{"formula": "reaction Rh(cod)(Cp)* → Rh(cyclo[CCHCHCHCH])(cod)* + H* on Rh(211) precovered with 7.9 NH per nm²", "case": "1.78 nm² cell, cod: 1,5-cyclooctadiene", "xc": "harmonic transition-state theory on r2SCAN+rVV10//rev-vdW-DF2", "remark": "the same calculation in rev-vdW-DF2 missed its lab check on clean surfaces' barriers; the slab's lower magnetic state isn't used; may be too fast, as any rise to the separated fragments isn't counted", "base-10 logarithm of the forward reaction rate constant in s⁻¹ at 200 °C": 4.0, "base-10 logarithm of the forward reaction rate constant in s⁻¹ at 300 °C": 5.5, "base-10 logarithm of the forward reaction rate constant in s⁻¹ at 400 °C": 6.6, "common logarithm of the reaction probability per surface collision from the gas phase at 300 °C, layer blocking not included": -1.7}
{"formula": "dissociation of adsorbed CH2CHCHCH2 into adsorbed CH2CHCHCH and H on Ir(100)", "xc": "harmonic transition-state theory on r2SCAN+rVV10//rev-vdW-DF2", "remark": "the same calculation in rev-vdW-DF2 missed its lab check on barriers", "base-10 logarithm of the forward reaction rate constant in s⁻¹ at 200 °C": 10.5, "base-10 logarithm of the forward reaction rate constant in s⁻¹ at 300 °C": 10.8, "base-10 logarithm of the forward reaction rate constant in s⁻¹ at 400 °C": 11.1, "log10(k_rev/s⁻¹) at 300 °C, per site at unit coverages": 6.5, "log10 of the reaction probability per incident gas molecule at 300 °C": 0.0}
{"formula": "dissociation of adsorbed MoO2Cl2 into adsorbed MoO2Cl and Cl on B-precovered Mo(321) (16.2 B atoms per nm²)", "case": "1.11 nm² cell", "xc": "harmonic transition-state theory on r2SCAN+rVV10//rev-vdW-DF2", "remark": "the same calculation in rev-vdW-DF2 missed its lab check on clean surfaces' barriers; it may split as it lands; the barrier may be far too high, as the path may not begin at the reactant's lowest pose; the search may have missed a lower arrangement of the layer; may be too fast, as any rise to the separated fragments isn't counted", "base-10 logarithm of the forward reaction rate constant in s⁻¹ at 200 °C": 4.8, "base-10 logarithm of the forward reaction rate constant in s⁻¹ at 300 °C": 6.2, "base-10 logarithm of the forward reaction rate constant in s⁻¹ at 400 °C": 7.2}